1. K3Ca12Bi4Se3Br9 (R32): DFT (r2SCAN) net magnetic moment μ 0.0 μB per atom
2. Ta3Te2 (I4/mmm, #139): r2SCAN+rVV10 net magnetic moment μ 0.0 μB per atom
3. Ag3S4O16 (I-42d, #122): DFT (r2SCAN) (remark: the magnetic order is undecided) net magnetic moment μ 0.0 μB per atom
4. Sm3Sc(HO2)(SeO4)4(OH)3·4H2O (P1, #1): r2SCAN+rVV10 (remark: 4f moments left out) net magnetic moment μ 0.0 μB per atom
5. ZnCo5B2 (I4/mcm, #140): DFT (r2SCAN) (remark: the magnetic order is undecided) net magnetic moment μ 0.7 μB per atom
6. TiCl3F (I41/a, #88): DFT (r2SCAN) net magnetic moment μ 0.0 μB per atom
7. CaSr2O3 (Fddd, #70): DFT (r2SCAN) net magnetic moment μ 0.0 μB per atom
8. Zr3ScCsN5 (R3m, #160): r2SCAN+rVV10 net magnetic moment μ 0.0 μB per atom
9. LaSiO2N (C2/c, #15): DFT (r2SCAN) net magnetic moment μ 0.0 μB per atom
10. Yb2MgMnCo4Ni (Imma): DFT (r2SCAN) net magnetic moment μ 1.1 μB per atom
11. SnAlNaP2 (Pnma, #62): r2SCAN+rVV10 net magnetic moment μ 0.0 μB per atom
12. ZnThSbN (P4/nmm, #129): r2SCAN+rVV10 net magnetic moment μ 0.0 μB per atom
13. NaBaPd (Pnma): DFT (r2SCAN) net magnetic moment μ 0.0 μB per atom
14. HfRbON (Pbca, #61): r2SCAN+rVV10 net magnetic moment μ 0.0 μB per atom
15. Sn5Hf18SbO48 (P2, #3): DFT (r2SCAN) net magnetic moment μ 0.0 μB per atom
16. Y4C3 (I-43d, #220): r2SCAN+rVV10 net magnetic moment μ 0.0 μB per atom
17. Cd3Cu2Ge4S12 (I-4, #82): DFT (r2SCAN) net magnetic moment μ 0.0 μB per atom
18. Li2Al2W3TeO16 (P2): DFT (r2SCAN) net magnetic moment μ 0.0 μB per atom
19. Al8Co4La3Ca (Cmcm, #63): DFT (r2SCAN) net magnetic moment μ 0.0 μB per atom
20. Ga4LaGe2 (C2, #5): DFT (r2SCAN) net magnetic moment μ 0.0 μB per atom
21. Ga2Ru3Sb5 (I4/mmm, #139): r2SCAN+rVV10 net magnetic moment μ 0.0 μB per atom
22. Zn3IrCa (P4/nmm, #129): DFT (r2SCAN) net magnetic moment μ 0.0 μB per atom
23. Ag2Ba3O5 (Pbca, #61): hybrid DFT (HSE06) net magnetic moment μ 0.0 μB per atom
24. As2Se2S (C2/m, #12): r2SCAN+D4 net magnetic moment μ 0.0 μB per atom
25. ZnMgSi2P4 (I-4, #82): LAK net magnetic moment μ 0.0 μB per atom
26. Ba2CuUO6 (I4/m): DFT (r2SCAN) net magnetic moment μ 0.0 μB per atom
27. copper disulfide (Pbcn, #60): DFT (r2SCAN) net magnetic moment μ 0.0 μB per atom
28. LiAsTeO6 (P312, #149): DFT (r2SCAN) net magnetic moment μ 0.0 μB per atom
29. TiAlLaSrO6 (I-4, #82): DFT (r2SCAN) net magnetic moment μ 0.0 μB per atom
30. Ti3Zr2Hg3Br10 (Cm, #8): rev-vdW-DF2 net magnetic moment μ 0.0 μB per atom
31. Ta8N9 (P63/mcm, #193): DFT (r2SCAN) net magnetic moment μ 0.0 μB per atom
32. ZnMg2O3 (P21/m, #11): r2SCAN+rVV10 net magnetic moment μ 0.0 μB per atom